Calculated properties

When neutral S_Mo in a sheet of moly disulfide (supercell of 36 atoms at an in-plane biaxial strain of +1.5%) is calculated with GGA-PBE, the EA is 4.99 eV.

When a two-dimensional (2D) nanosheet of 1T-SnSSe (2-layer slab) is calculated with LDA (remark: doubtful), the EA is 5.28 eV.